{"formula": "Na3TlF6", "sg": "R3, no. 146", "case": "gap: HSE06, wavelength: 589, thickness: 500", "xc": "r2SCAN with independent particles and HSE06's gap, at 589 nm", "refractive index n at 589 nm (below the direct band gap)": 1.46, "birefringence at 589 nm (if below the direct band gap)": 0.007}